Simulation summary

Task: estimate the HSE06-D3(BJ)//r²SCAN+rVV10 result for the reaction Si-H* + Al(NMe2)3 → Si-Al(NMe2)2* + HNMe2 (ligand exchange on a hydrogen-ended surface) on Si(100)-(2×1), with one H on each dimer atom (1.18 nm² cell) (remark: not checked against measurements).
Answer: activation barrier (from the adsorbed state) 0.70 eV, transition-state energy (relative to the separated reactants) -0.05 eV, reverse barrier (from the adsorbed products) 1.56 eV and overall barrier (largest rise from any state to a later one, desorption included) 1.39 eV

Q: What does RPBE//r²SCAN+rVV10 give for the etch step (*O)SiF3 + HF(g) + HF(g) → *OH + HF(g) + SiF4(g) (HF breaking the last Si-O back bond, with a second HF as the proton's relay; once the site has reacted with 2 HF) on α-quartz SiO2(10-10) with 7.6 vicinal silanols per nm² (1.31 nm² cell) (remark: r2SCAN+rVV10 missed its lab check on barriers; a higher saddle may lie on the way; the saddle covers only a later part of the step)?
A: The activation barrier (from the adsorbed state) is 2.39 eV and the transition-state energy (relative to the separated reactants) is 1.74 eV.

Task: estimate the r²SCAN+rVV10 result for the etch step (*N)SiF3 + HF(g) + H2O(g) → *NH + H2O(g) + SiF4(g) (HF breaking the last Si-N back bond, with H2O as the proton's relay; once the site has reacted with 2 HF) on β-phase Si3N4 (0001) surface functionalized with fluorine at 6.0 atoms/nm² and NH at 6.0 groups/nm² (A_cell = 1.50 nm²) (remark: this method missed its lab check on barriers).
Answer: activation barrier (from the adsorbed state) 1.19 eV, transition-state energy (relative to the separated reactants) 0.06 eV and reverse barrier (from the adsorbed products) 1.67 eV

Q: What does r²SCAN+rVV10 give for the etch step (*Ge)2(*GeH)Ge(OH) + HF(g) → (*Ge)2GeF(OH) + *GeH2 (HF breaking the Ge-Ge dimer bond) on H-terminated Ge(100)-(2×1) (one H per dimer atom) (A_cell = 1.28 nm²) (remark: this method missed its lab check on barriers)?
A: The activation barrier (from the adsorbed state) is 1.53 eV, the transition-state energy (relative to the separated reactants) is 0.86 eV and the reverse barrier is 1.51 eV.